Computed values

Crystal; Space group; Theory; Formation energy relative to the convex hull [meV atom⁻¹]; E_coh [eV atom⁻¹]; Density ρ [g/cm^3]
Ca3InN3; Cmcm; r²SCAN; 57; 4.04; 3.85